DFT results

We ran DFT-r2SCAN on tetragonal Y4Ni3Ga16 (space group P4/mmm) and found that its R at λ = 450 nm is 63 %, its R at λ = 550 nm is 62 %, its R at λ = 633 nm is 60 % and its R at λ = 650 nm is 61 %. When monoclinic Ti5WC6 (space group C2/m) is calculated with DFT-r2SCAN, the R at λ = 450 nm is 46 %, the R at λ = 550 nm is 43 %, the R at λ = 633 nm is 39 % and the R at λ = 650 nm is 38 %.